orthorhombic CoTiSi [Pnma, orthorhombic] (double counting: fixed, bands: pbesol, kelvin: 600) was studied in PBEsol+DMFT at 600 K with a fixed double counting, paramagnetic, where its charge gap of the paramagnetic DMFT solution equals 0.0 eV, its DMFT mass enhancement 1/Z equals 1.30, its Sommerfeld constant per formula unit calculated within DMFT equals 8.6 mJ/(mol K²), its largest long-lived local moment along one axis in paramagnetic DMFT equals 0.20 μ_B and its largest DMFT instantaneous local moment m<sub>inst</sub> along the spin quantisation axis equals 1.62 μ_B.

hexagonal IrLa<sub>2</sub>Ge<sub>3</sub> [P6/mmm, hexagonal] was studied in DFT (r2SCAN), where its net spin moment equals 0.00 μB/atom.

orthorhombic perovskite GaHoO<sub>3</sub> was studied in DFT (r2SCAN), where its mean atomic volume equals 10.8 Å³ per atom.

orthorhombic ZnBa<sub>2</sub>O<sub>3</sub> [Pnma, orthorhombic] was studied in DFT (r2SCAN), where its bulk modulus B equals 84 GPa.

a (010)-oriented orthorhombic LiSi<sub>3</sub>P<sub>3</sub> surface [Pbam, orthorhombic] was studied in DFT (r2SCAN), where its E<sub>vac</sub> − E<sub>VBM</sub> equals 5.29 eV.

anti-Ruddlesden-Popper Sr<sub>4</sub>Sb<sub>2</sub>O [I4/mmm, tetragonal] was studied in DFT (r2SCAN), where its net spin moment equals 0.00 μB/atom.

a (101)-oriented orthorhombic YBO<sub>3</sub> surface [Pnma, orthorhombic] was studied in DFT (r2SCAN), where its E<sub>vac</sub> − E<sub>VBM</sub> equals 5.94 eV.

trigonal Al<sub>2</sub>NbTi<sub>3</sub> [P-3m1, trigonal] was studied in DFT-PBEsol, where its shear modulus of elasticity equals 64 GPa and its Young's modulus (Y) equals 165 GPa.